Simulation summary

We ran r²SCAN ΔSCF on an O atom (neighbours Ga at 1.86 Å (which has 4 O), Zn at 2.03 Å (4 O), In at 2.14 Å (5 O), In at 2.38 Å (5 O); 2.5 Å from the defect) at interstitial H (charge -1; as H on metal; nearest metals In at 1.8 Å, In at 2.0 Å, In at 3.3 Å, Zn at 3.4 Å and Ga at 3.4 Å) in low-density non-crystalline InGaZnO4 (mass density 5.53 g/cm³) (remark: not checked against measurements; a learned potential made the glass; usually not the lowest form at this charge; without the cell's charged background, about 0.2 eV higher per unit of positive charge) and found that its core-electron binding energy shift ΔCEBE of O 1s from the O mean in the defect-free film is -0.08 eV.
We ran r²SCAN ΔSCF on r²SCAN+rVV10 geometries on an O atom (in a molecule with no bond to the surface; bonded to C and Si; accepting an H bond from O; one of 3 alike) of intact adsorbed SiPh(OMe)3 on (101)-oriented α-cristobalite SiO2 with a single-silanol surface concentration of 4.9 × 10¹⁴ cm⁻² (θ = 0.61 nm⁻²) (remark: not checked against measurements) and found that its core-level O 1s binding-energy shift (relative to O bonded to C and Si in gaseous SiPh(OMe)3) is 0.76 eV, its initial-state part of the O 1s shift (relative to O bonded to C and Si in gaseous SiPh(OMe)3) is 1.57 eV and its final-state (screening) part of the O 1s shift (relative to O bonded to C and Si in gaseous SiPh(OMe)3) is -0.81 eV.